Computed values

| Compound | Case | Theory | Remark | Mean bond length of O bound to 4 cations (at the face with the higher vacuum level) [Å] | Mean Bader charge of O bound to 4 cations (at the face with the higher vacuum level) [e] | Mean bond length of OH bound to 2 cations (at the face with the higher vacuum level) [Å] | Mean Bader charge of OH bound to 2 cations (at the face with the higher vacuum level) [e] |
|---|---|---|---|---|---|---|---|
| a free-standing (001) film of 2 cation layers cut from tetragonal (P42/nmc) HfO2 | indexed on a 3.6 × 3.6 × 5.2 Å cell, with 2 H2O taken up on each face per 25 Å² cell | r2SCAN+rVV10 | not checked against measurements; it may have no barrier to the lower form; sensitive to the arrangement of H; only metastable | 2.20 | -1.32 | 2.19 | -0.68 |